Computed values

HISS gives trigonal Ba2Al3InO8 (space group P3, #143) a computed band gap of 5.41 eV. DFT (LDA) predicts that orthorhombic Cu2HgSnSSe3 (space group Amm2, #38) has a density of states within about 0.4 eV of the Fermi level of 0.325 states/eV per atom. PET-OMat-S+D3(BJ) (machine-learned potential) predicts that triclinic CoGa2SSe3 (space group P1, #1) (remark: not the ground state) has a volume of 22.6 Å³ per atom. BEEF-vdW predicts that tetragonal VRu4Ge3 (space group I4/mmm, #139) has a density of states within about 0.2 eV of the Fermi level of 0.525 states/eV per atom, a spin polarisation near the Fermi level of 72.14 % and a largest spin moment on one atom of 0.800 μB. DFT-PBEsol predicts that rhombohedral Sc4NiPt2Cu (space group R-3m, #166) has a volume of 16.7 Å³ per atom. PET-OMat-S (machine-learned potential) gives Y4AsSb2Se (space group Imma) (Imma order with 62% unlike pairs) a bulk modulus of 65 GPa. DFT-PBEsol gives monoclinic FeNbO4 (space group P2/c, #13) ((001) plane strained biaxially by +1%) (remark: doubtful: the gap is so narrow that the bands may be inverted) a hole mass (harmonic mean over directions) of 1.070 m_e. DFT-r2SCAN gives Co3CuNi4 (space group P4/mmm) a formation energy of 0.00 eV per atom. PET-OMat-S (machine-learned potential) gives orthorhombic Cr3Al2C2 (space group Cmmm, #65) (remark: not the ground state) a formation energy of 0.19 eV per atom. DFT-PBEsol gives trigonal MgCd2Zn3S6 (space group P3m1, #156) a mean electron effective mass of 0.16 electron masses. DFT (LDA) gives monoclinic PSeCl (space group P21/m, #11) a hole mass (harmonic mean over directions) of 0.747 m_e, a shear modulus (Hill average) of 14.10 GPa, a Young's modulus (Hill average) of 36.79 GPa, a median energy of the optical transitions of 3.518 eV and a Poisson's ratio (Hill average) of 0.305. OFR2 gives tetragonal In4GaP5 (space group I-4, #82) (remark: doubtful: it includes the strain energy of another functional's geometry) a formation energy of -0.34 eV per atom. DFT-r2SCAN gives Hf3ScBi2As2 (space group P3m1) an elastic constant C33 of 165.9 GPa, an elastic constant C44 of 90.63 GPa, a Poisson's ratio (Hill average) of 0.265, a longitudinal speed of sound in a polycrystal of 4.110 km/s, a transverse speed of sound in a polycrystal of 2.324 km/s and an elastic Debye temperature of 271.9 K. r2SCAN+D4 gives triclinic C28H30O2S2 (space group P-1, #2) (remark: doubtful: the cell isn't fully relaxed) a hole mass (harmonic mean over directions) of 2.291 m_e. SCAN predicts that orthorhombic Al6AsSb5 (space group Pmm2, #25) (remark: doubtful: it includes the strain energy of another functional's geometry) has a formation energy of -0.26 eV per atom. HSEsol gives hexagonal MnCrB4 (space group P6/mmm, #191) a computed band gap of 0.00 eV.